First-principles data

Within r2SCAN+rVV10, hexagonal Ti(101̄1) on cubic CoGa(110) is found to have an interfacial work of separation of 4.17 J/m^2, a shortest nearest-neighbour distance across the interface of 2.26 Å and a ΔΦ (film relative to the substrate) of -1.06 eV.

Within r2SCAN+rVV10, Im-3m Fe(111) on R-3m Sb2Te2Se(0001) (remark: this method failed a lab check: work of separation) is found to have an interfacial work of separation of 1.78 J/m^2.

trigonal PbSb₂O₆(112̄0) on InSe(0001) (P6̄m2) was studied in r2SCAN+rVV10, where its interfacial work of separation equals 0.258 J/m^2, its shortest nearest-neighbour distance across the interface equals 2.96 Å and its interface dipole potential step ΔV equals 0.226 eV.

Within r2SCAN+rVV10, cubic PrMg₂(110) on hexagonal ZrB₂(101̄1) is found to have an interfacial work of separation of 2.75 J/m^2, a shortest nearest-neighbour distance across the interface of 2.44 Å and a ΔΦ (film relative to the substrate) of -0.937 eV.

Within r2SCAN+rVV10, Pnma GdScO3(001) on Fm-3m RbCl(110) is found to have an interfacial work of separation of 0.587 J/m^2, a shortest nearest-neighbour distance across the interface of 2.68 Å and an interface dipole potential step ΔV of 1.28 eV.

P-3m1 MgO2H2(0001) on Pnma MoO3(100) was studied in r2SCAN+rVV10, where its interfacial work of separation equals 0.250 J/m^2, its shortest nearest-neighbour distance across the interface equals 2.25 Å and its interface dipole potential step ΔV equals -2.04 eV.

Within r2SCAN+rVV10, cubic Au(111) on cubic K₃AuO(110) (remark: this method failed a lab check: work of separation) is found to have an interfacial work of separation of 0.612 J/m^2.

Pbcn Mo2C(101) on I4/mmm WSi2(101) was studied in r2SCAN+rVV10, where its interfacial work of separation equals 3.70 J/m^2, its shortest nearest-neighbour distance across the interface equals 1.95 Å and its ΔΦ (film relative to the substrate) equals -0.763 eV.

Within r2SCAN+rVV10, Cu(001) on C-ended WC(0001) (tungsten carbide structure) is found to have an interfacial work of separation of 4.81 J/m^2, a W_adh (upper limit 2 × metal surface energy) of 4.04 J/m^2, a wetting angle of 0 deg and an equilibrium interface separation d_eq of 1.34 Å. In the lab, Cu on WC shows a work of adhesion of 2.5 J/m² (1373 K, liquid metal, nonreactive, contact angle).

Within r2SCAN+rVV10, tetragonal GeO₂(110) on cubic CdS(110) is found to have an interfacial work of separation of 0.412 J/m^2, a shortest nearest-neighbour distance across the interface of 2.36 Å and an interface dipole potential step ΔV of 0.375 eV.

Within r2SCAN+rVV10, tetragonal La₂BiO₂(101) on cubic Co₂MnSn(111) is found to have an interfacial work of separation of 2.58 J/m^2, a shortest nearest-neighbour distance across the interface of 1.89 Å and a ΔΦ (film relative to the substrate) of -0.589 eV.

Within r2SCAN+rVV10, Pnma PdSi(011) on Cmcm InVO4(011) (remark: this method failed a lab check: work of separation) is found to have an interfacial work of separation of 1.58 J/m^2.

C2/c Cu6Sn5(001) on Fm-3m CoSi2(110) was studied in r2SCAN+rVV10, where its interfacial work of separation equals 2.36 J/m^2, its shortest nearest-neighbour distance across the interface equals 2.30 Å and its ΔΦ (film relative to the substrate) equals -0.525 eV.

orthorhombic PtSi(100) on cubic YIr₂(100) was studied in r2SCAN+rVV10, where its interfacial work of separation equals 4.05 J/m^2, its shortest nearest-neighbour distance across the interface equals 2.36 Å and its ΔΦ (film relative to the substrate) equals 1.22 eV.

Within r2SCAN+rVV10, tetragonal Fe₂B(001) on triclinic HfZrO₄(001) [baddeleyite (001)] (remark: this method failed a lab check: work of separation) is found to have an interfacial work of separation of 2.06 J/m^2.

Within r2SCAN+rVV10, rhombohedral KDyS₂(101̄4) on orthorhombic Sb₂Se₃(100), lattice match 2 is found to have an interfacial work of separation of 0.284 J/m^2, a shortest nearest-neighbour distance across the interface of 3.03 Å and an interface dipole potential step ΔV of -0.138 eV.

Within r2SCAN+rVV10, P4/nmm LaOF(100) on F-43m VFeSb(110) is found to have an interfacial work of separation of 1.72 J/m^2, a shortest nearest-neighbour distance across the interface of 1.84 Å and an interface dipole potential step ΔV of -2.46 eV.

rhombohedral Ni₃C(101̄4) on hexagonal Mg(0001) was studied in r2SCAN+rVV10, where its interfacial work of separation equals 2.77 J/m^2, its shortest nearest-neighbour distance across the interface equals 2.28 Å and its ΔΦ (film relative to the substrate) equals 0.966 eV.

hexagonal NbSi₂(0001) on tetragonal Zr₂Si(101) was studied in r2SCAN+rVV10, where its interfacial work of separation equals 3.60 J/m^2, its shortest nearest-neighbour distance across the interface equals 2.48 Å and its ΔΦ (film relative to the substrate) equals 0.802 eV.

Within r2SCAN+rVV10, cubic ZnRh₂O₄(110) on cubic AgBr(110), lattice match 2 is found to have an interfacial work of separation of 1.70 J/m^2, a shortest nearest-neighbour distance across the interface of 2.26 Å and an interface dipole potential step ΔV of 0.402 eV.

tetragonal ZrS(001) on trigonal Ge₂As₂Te₅(0001) was studied in r2SCAN+rVV10 (remark: this method failed a lab check: work of separation), where its interfacial work of separation equals 0.577 J/m^2.

tetragonal Ca₂ZnN₂(001) on orthorhombic CaBr₂(100) was studied in r2SCAN+rVV10, where its interfacial work of separation equals 0.208 J/m^2, its shortest nearest-neighbour distance across the interface equals 3.11 Å and its interface dipole potential step ΔV equals -0.966 eV.

Within r2SCAN+rVV10, cubic TbTe(100) on orthorhombic PbZrO₃(001) (remark: this method failed a lab check: work of separation) is found to have an interfacial work of separation of 1.96 J/m^2.

Fm-3m BaSe(100) on R-3c LaAlO3(01-12) was studied in r2SCAN+rVV10, where its interfacial work of separation equals 0.641 J/m^2, its shortest nearest-neighbour distance across the interface equals 2.59 Å and its interface dipole potential step ΔV equals 0.568 eV.